the Bethe-Salpeter equation for an X-ray absorption spectrum (on r²SCAN's bands) predicts that Nd2O5S2Ti2 (I4/mmm, no. 139) (remark: at one of O's 2 sites) has a X-ray absorption cross section at the first maximum of the oxygen K edge from the Bethe–Salpeter equation of 1.63 Mb.
HSE06 predicts that ordered Hf0.5Ti0.5O2 (P21212, no. 18) has a calculated smallest direct band-gap energy Eg,dir of 4.38 eV, a calculated E_gap with SO coupling of 4.38 eV, a ρ of 7.19 g cm⁻³ and a formation energy ΔEcp relative to the most competing phases of 56 meV per atom. In experiments on Hf0.5Ti0.5O2 (Pbcn), the density is 7.21 g/cm³. In experiments on Hf0.5Ti0.5O2 (orthorhombic, Pbcn), the optical gap is 3.42 eV (film, annealed, indirect allowed transition, XPS Hf:Ti 0.38:0.62, optical absorption).
r²SCAN+U gives Sr4Ni3O9 (P321) a calculated EP at the smallest direct gap of 0.01 eV, a calculated optical absorption edge minus bandgap of 0.15 eV, a double refraction for 589 nm light of 0.289 and an optical constant n at 589 nm of 2.84.
r²SCAN predicts that InMo2N (P63/mmc, no. 194) has a shear modulus G of 42 GPa and a Young's modulus E of 113 GPa.
an optimally tuned hybrid (PBE-based) gives BaFS (C2/m, no. 12) a tuned short-range exact-exchange mixing parameter of 37.1 % and a spread of the Wannier function used for tuning of 4.17 Å².
r²SCAN predicts that Ba3Ge2N2 (P21/m, no. 11) has a net spin moment of 0.00 μ_B/atom.
r²SCAN predicts that LaMg4Ni(101) (Pmma, no. 51) (non-spin-polarized) has a work function φ of 3.19 eV.
HSE06 predicts that Zn2HfO4 (C2/m) has a high-frequency relative permittivity of 3.59, a lowest zone-center optical phonon frequency of 83 cm-1 and a maximum phonon frequency ω_max at Γ (with NAC) of 740 cm-1.
r²SCAN predicts that CaMgSr (P4/nmm, no. 129) has a 300 K resistivity of 8-nm-wide square nanowires from r2SCAN, corrected for spin-orbit interaction where applicable of 28.4 micro-ohm cm, an electron transport relaxation time τtr at 300 K (Drude model, r2SCAN, incl. any SOC correction) of 15.4 fs, an electrical resistivity due to phonon scattering at 77 K in the Ziman approximation, using r2SCAN with any correction for spin-orbit interaction of 3.31 micro-ohm cm, an unscreened free-carrier plasma energy (r2SCAN meta-GGA, any SOC correction included) of 4.23 eV, a phonon-limited TCR at 300 K (r2SCAN, including any SOC correction) of 0.351 % per K and a ρ_max/ρ_min over directions (r2SCAN, SOC-corrected where applicable) of 1.00.
strained cells' levels (r²SCAN, without spin-orbit coupling) gives CdGe2MgP4 (I-4, no. 82) a deformation potential constant E1 for electrons of 1.9 eV.
r²SCAN predicts that CV2Zn MAX phase has a ρ of 6.31 g cm⁻³, a formation energy ΔEcp relative to the most competing phases of 6 meV per atom, a cohesive energy Ec of 5.04 eV per atom and a density of states at the Fermi level of 0.42 per eV per atom.
Boltzmann equation in the hybrid HSE06, with In's mass set to 24.3 predicts that InMg2N (P63/mmc, no. 194) (temperature: 300, mass of: In, mass: 24.3) has a mean relative phonon linewidth at 300 K (BTE, HSE06, one element's mass changed) of 3.84 %, a κC/(κP + κC) at T = 300 K (phonon BTE, HSE06, mass substitution on one element) of 1.85 %, a four-phonon scattering fraction for heat-carrying phonons at 300 K (BTE, HSE06, one element's mass changed) of 12.8 % and a κL-weighted median phonon MFP at 300 K (HSE06 BTE, one element's atomic mass modified) of 13.5 nm.
r²SCAN predicts that Ge2RhY(001) (Cmcm, no. 63) has a γ_surf of 1.05 J m-2.
r²SCAN+rVV10, from the optical spectrum predicts that BaCu2Sn2 (C2/m, no. 12) has a ħω_p (Drude) of 4.10 eV.
r²SCAN+rVV10 gives the (101) surface of ZnBe2Se3 (Cc) a γ_surf of 0.64 J m-2.
HSE06 gives NaAlTe2 (I4/mcm) a calculated smallest direct band-gap energy Eg,dir of 2.07 eV, a ρ of 4.34 g cm⁻³ and a formation energy ΔEcp relative to the most competing phases of 14 meV per atom.
r²SCAN gives CdMgS4Zn2 (I-42m, no. 121) a V/N of 21.7 Å³/atom.
r²SCAN gives Cu2MgS2Se2Si(11-1) (C2, no. 5) a γ_surf of 0.48 J m-2.
r²SCAN+rVV10 predicts that GdLa3O (Pm-3m, no. 221) has a formation energy per atom of -1.26 eV per atom.
Meep, on r²SCAN gives Ga2LaRh (Cmmm, no. 65) an image contrast of the mask's dense lines of 93.9 % and a best focus (BF) difference between two pitches on the photomask of 7.9 nm.
r²SCAN+rVV10, from the optical spectrum predicts that Sc2BiAs (P63/mmc) has a ħω_p (Drude) of 2.75 eV.
HSEsol gives ordered Mg0.75Cd0.25S (R-3m, no. 166) a formation energy per atom of -1.38 eV per atom.
r²SCAN gives D019 Ir3W a current spin polarisation (positive for majority spin) of 0.00 %, a smallest principal plasma frequency of 4.84 eV, a largest plasma energy ħω_p along any direction of 5.26 eV, a resistivity–mean free path product of 10.7 10⁻¹⁶ Ω m², a resistivity times electron mean free path along the axis where the product is smallest of 9.4 10⁻¹⁶ Ω m² and a resistivity times electron mean free path along the axis where the product is largest of 11.4 10⁻¹⁶ Ω m².
r²SCAN gives GaN3Zr4 (P63/mmc, no. 194) a bulk modulus of 194 GPa.